- Ru(0001)-(1×1)-H with H in all fcc hollows, N atom (in a molecule with no bond to the surface; bonded to 2 H and C) of intact adsorbed aniline, at a coverage of 0.99/nm²: PBEsol ΔSCF on r2SCAN+rVV10 geometries (remark: not checked against measurements) core-level N 1s binding-energy shift (relative to N bonded to 2 H and C in gaseous aniline, after adding the adsorbate-free surface's work function) -1.28 eV
- Al2O3-on-GaN heterostructure with (0001) substrate orientation, N atom (bonded to 4 Ga at 1.88 to 2.10 Å; 2.5 Å from the defect's centre; 3.6 Å into the GaN from the interface at the Ga face (0001) of GaN) at a Ga vacancy (charge -3; 6.1 Å into the GaN from the interface at the Ga face (0001) of GaN) in a stack: PBEsol ΔSCF on HSE06 geometries (remark: atoms' shifts narrowly missed their lab check; one small model of the interface; the glass has partly ordered; not converged with the cell's size) core-level N 1s binding-energy shift (relative to the same atom without the defect) -1.55 eV, initial-state part of the N 1s shift (relative to the same atom without the defect) -1.65 eV